DFT (PBEsol) run on BLi3N2 (I41/amd, tetragonal), neutral vacancy on the lithium sublattice (8-fold site), 24-atom supercell (remark: doubtful) finished: net μ_spin per cell = 0.453 μB, largest local magnetic moment (spin contribution) = 0.082 μB
DFT (PBEsol) run on MgZnO2 (P3m1), Al substituting for Zn, 1 in 9 finished: cell parameter a = 3.265 Å, c-axis length = 5.144 Å, ⟨d⟩ from the doped site to its 4 NNs = 1.805 Å, change in cell volume per atom = 0.123 %
DFT (PBEsol) run on sphalerite-type CdTe, (110) surface plane, film 13.8 angstroms in thickness finished: VBM depth below vacuum = 5.24 eV; vs measured: ionisation energy = 5.78 eV ((110) face, photothreshold)
DFT (PBEsol) run on BCMg (P-6m2, hexagonal), (11-20) surface plane, film 5.7 angstroms in thickness finished: D(E) averaged from about 0.2 eV below to about 0.2 eV above EF = 0.277 states/eV per atom
PBE0@PBE run on SnBiSbS4 (R3m), sheet, 1 layer finished: calculated min. direct gap = 1.835 eV
revPBE run on AsGa3Sb2 (P3m1, trigonal), (11-20) surface plane, film 8.6 angstroms in thickness finished: electron affinity (EA) = 3.66 eV
AM05 run on MnP-type NiSi (Pnma, orthorhombic), (100) surface plane, film 5.1 angstroms in thickness finished: electron work function = 4.69 eV; vs measured: NiSi (Pnma): work function = 4.84 eV
DFT (PBE) run on KNbO3 (Pm, monoclinic), neutral vacancy on the oxygen sublattice (6-fold site), 30-atom supercell, elemental reference states finished: defect formation enthalpy ΔHf = 4.50 eV